Simulation summary

With r2SCAN, we obtain for an O atom (bonded to 2 In and 1 Ga; 3.42 Å from the defect) at an O vacancy (charge 0; the missing O was bonded to 1 In and 2 Ga; nearest metals Ga at 1.7 Å, In at 1.9 Å, Ga at 2.4 Å, In at 3.3 Å and Ga at 3.4 Å) in amorphous InGaZnO4 (cooled at 3 K/ps) (remark: such values missed their lab check; a learned potential made the glass) a quadrupole coupling C_Q of ¹⁷O of 4.50 MHz and a field-gradient asymmetry η of 0.88.